Simulation summary

rev-vdW-DF2 predicts that the reaction Rh(acac)(cod)* → Rh(cod)* + acac* on Rh(111) precovered with 5.7 NH per nm² (1.57 nm² cell, acac: acetylacetonate, cod: 1,5-cyclooctadiene) (remark: this method missed its lab check on clean surfaces' barriers; it binds differently on the clean surface; the clean surface's value is doubtful) has a transition-state destabilization relative to the clean surface, both energies referenced to the gas (positive = less stable) of 2.11 eV.
optB88-vdW//rev-vdW-DF2 predicts that CH₃CH(CH₃)OH* → CH₃CH(CH₃)O* + H* on EtCp-precovered Ru(0001) (1.9 EtCp/nm²) (supercell area of 1.59 nm²) (remark: the same calculation in rev-vdW-DF2 missed its lab check on clean surfaces' barriers; the clean surface's cell may differ in width) has a transition-state destabilization relative to the clean surface, both energies referenced to the gas (positive = less stable) of -0.18 eV.
optB88-vdW//rev-vdW-DF2 gives the elementary step MoO₂Br₂* + B* ⟶ MoO₂Br* + BBr* on B-precovered Mo(110) at 23.2 B per nm² (supercell area of 1.12 nm²) (remark: the same calculation in rev-vdW-DF2 missed its lab check on clean surfaces' barriers; only an estimate, as no saddle converged; it binds differently on the clean surface) a transition-state destabilization relative to the clean surface, both energies referenced to the gas (positive = less stable) of 2.93 eV.
RPBE//rev-vdW-DF2 gives the reaction Ir(cyclo[CCH2CH2CHCHCH2CH2CH])(MeCp)* → Ir(MeCp)* + cyclo[CCH2CH2CHCHCH2CH2CH]* on Ir(111) precovered with 5.0 O per nm² (1.61 nm² cell) (remark: only an estimate, as no saddle converged; the clean surface's cell may differ in width; the clean surface's value is doubtful) a transition-state destabilization relative to the clean surface, both energies referenced to the gas (positive = less stable) of 1.52 eV.